At the MACE-MPA-0 (machine-learned potential) level, Sr2Cu3S3O2 [Imm2, no. 44] (remark: doubtful: the cell and its end members may not have kept one structure) shows an energy relative to the composition-weighted average of Sr2Cu3O5 and Sr2Cu3S5 in their Immm forms of 111.8 meV per atom.